Calculated properties

Crystal, Space group, System, Theory, Remark, Result
surface-fluorinated monoclinic HfO2(001) bearing 7.6 bridging fluorine atoms per square nanometer, -, "O atom (bonded to Ru; one of 3 alike) of intact adsorbed RuO4, adsorption density 0.95 nm⁻²", r2SCAN ΔSCF on r2SCAN+rVV10 geometries, "not checked against measurements; one of several forms of this termination; the surface is metastable, as it has a lower form; less sure, as electrons probably drifted into a level that the hole pulls down", O 1s core-level shift (CLS) from the line of O bound to Ru in gas-phase RuO4 -1.12 eV; final-state contribution to the O 1s core-level shift relative to O bonded to Ru in gas-phase RuO4 -2.02 eV
uncoated TiN(100) substrate, -, "ordered monolayer of the sulfonic acid C18H38O3S (R-SO3H → RSO3* + ½ H2, R = octadecyl)", BEEF-vdW on rev-vdW-DF2 geometries, "not checked against measurements; a small difference, which magnifies errors", reaction energy per additional molecule as coverage goes from 3.20 to 3.74 nm⁻² (negative if favourable) -0.2 eV; reaction energy per additional molecule as coverage goes from 3.74 to 4.48 nm⁻² (negative if favourable) -5.2 eV
Si3N4 on the polar faces of GaN, -, N atom (bonded to 2 Si at 1.73 to 1.77 Å and 1 Ga at 1.92 Å; 2.5 Å from the defect's centre; 1.2 Å into the amorphous Si3N4 from the interface at the Ga face (0001) of GaN) at an N vacancy (charge -1; 3.4 Å into the amorphous Si3N4 from the interface at the Ga face (0001) of GaN) in a stack, PBEsol ΔSCF on HSE06 geometries, atoms' shifts narrowly missed their lab check; one small model of the interface; includes this model's interface dipole, "N 1s XPS peak shift towards higher binding energy from the mean peak position inside defect-free GaN -0.86 eV; N 1s ΔBE (initial-state part, ref. mean BE inside GaN without the defect) -1.27 eV; final-state contribution to the N 1s binding-energy shift relative to the mean line inside defect-free GaN 0.41 eV"
bare AlN (10-10) substrate, -, "N atom (bonded to N and O) of intact adsorbed N2O, adsorption density 1.08 nm⁻²", r2SCAN ΔSCF on r2SCAN+rVV10 geometries, "its lab check passed, but had no case like this; less sure, as electrons probably drifted into a level that the hole pulls down", "N 1s binding energy (referenced to the vacuum level of the adsorbate-free surface, calibrated to one measured line) 405.53 eV; N 1s chemical shift referenced to the substrate's own N 1s line 4.42 eV; final-state contribution to the N 1s core-level shift relative to the substrate peak 0.73 eV"
orthorhombic silicon carbodiimide nitride, "Aea2, #41", substitutional lanthanum impurity at the carbon site, r2SCAN with HSE06 band edges + a polaron self-interaction correction, this method missed its lab check on levels, "zero-phonon energy for electron capture at a centre of charge 0 3.08 eV; E_rel (e⁻ capture at q = 0) 1.02 eV; mean phonon energy Eph for capture of an electron by the 0 charge state 91 meV; S (Huang–Rhys, lower bound) for e⁻ capture at q = 0 11.2; classical ΔEb for nonradiative electron capture at charge 0 1.03 eV; 300 K emission peak width (FWHM) for capture of a CBM electron by the 0 charge state 0.74 eV"
a-GaZnO (Ga:Zn = 5:1), -, "Ga atom (bonded to 4 O at 1.83 to 1.89 Å), defect-free quenched configuration #7", HSE06 on r2SCAN geometries, such values missed their lab check; a learned potential made the glass, nuclear quadrupole coupling constant C_Q of ⁷¹Ga -20.3 MHz
amorphous 1:2:1 indium-gallium-zinc oxide, -, "O atom (bonded to 1 In and 2 Ga; 3.78 Å from the defect) at an O vacancy with two H 2.2 and 4.7 Å away (charge +2; as one H on metal and a hydroxyl; the missing O was bonded to 2 In, 1 Ga and 1 Zn; the metals nearest to the vacant site are Zn at 2.0 Å, Ga at 2.1 Å, In at 2.5 Å, In at 2.9 Å and Ga at 3.2 Å)", LAK on r2SCAN geometries, such values missed their lab check; a learned potential made the glass, ¹⁷O quadrupolar coupling constant C_Q 5.21 MHz
cubic silicon, "Fd-3m, #227", "Mo replacing Si at the 90° Lomer dislocation, Burgers vector 1/2⟨110⟩, line along ⟨110⟩, glide plane (001), core structure: 5/7 ring, one defect per 15.4 Å of line", r2SCAN, the crystal between the cell's cores is strongly sheared, "Mo nearest-neighbour distance at the dislocation core (q = 0) 2.46 Å; q_Löwdin(Mo) at the dislocation core, defect charge q = 0 0.35 e; Hirshfeld-projected atomic moment of molybdenum at the dislocation core for defect charge 0 1.42 Bohr magnetons; distance of the lowest-energy site from the dislocation core centre, charge state 0 6.1 Å; excess Voronoi volume, in the undecorated dislocation core, of the lowest-energy site for defect charge 0 -0.7 %"
"H-substituted Zn2SnO4 (P4122) (1.56% O-site substitution, [H] = 7.7×10²⁰ cm⁻³)", -, "supercell with periodic neutral dopants, first shell 3 Zn and 1 Sn, lattice vectors of the undoped host (r2SCAN), local symmetry 1, scalar-relativistic (no SOC)", LAK on r2SCAN geometries, the same calculation in HSE06 missed its lab check, "free-carrier optical mass for light polarised along c (rigid-band host, equal electron concentration) 0.403 m_0; optical mass tensor component normal to c for undoped host bands rigidly filled to the same electron density 0.398 m_0"
α-cristobalite SiO2(101) surface with 4.9 single silanol groups per nm², -, "band of the antisymmetric C-H stretch of CH3 bonded to Si (6 modes per cell) at the reacting site before the step O-SiMe3* + AlCl3 → O-AlCl2* + SiMe3Cl (earlier: SiMe3(NMe2) binds at O-H and loses NMe2 as HNMe2), 1.6 nm² supercell", r2SCAN+rVV10, such values missed their lab check in r2SCAN+rVV10, "harmonic vibrational frequency of the band's lowest mode 3089 cm-1; max. harmonic freq. in the band 3098 cm-1; vibrational wavenumber (harmonic, probing field normal to the surface) 3097 cm-1; harmonic wavenumber for an electric field parallel to the surface 3091 cm-1"
α-alumina, -, "hydrogen-zinc pair (H_i–Zn_Al), spin magnetic moments of 0 and 1 μB in charge states 0 and -1, respectively, metastable in charge state 0", DD-r2SCAN, one charge is never the lowest (negative U); one vibration describes it poorly; such values missed their lab check, "Huang–Rhys factor in charge state 0, starting from the geometry of charge state -1 24; effective phonon energy at charge 0, 0/-1 configuration coordinate 201 meV; effective phonon energy at charge -1, 0/-1 configuration coordinate 57 meV"
diffusion of Cl within the plane of the Σ3 (111)/[1-10] symmetric tilt GB of FCC Cu, -, -, r2SCAN, this method missed its lab check, energy of substitutional Cl above the most favourable Cl configuration there 0.00 eV; substitutional chlorine–copper vacancy pair energy relative to the most stable chlorine state there 0.26 eV